MnNb5 (P4/mmm, No. 123) by HSE03 -> volume 16.6 Å³ per atom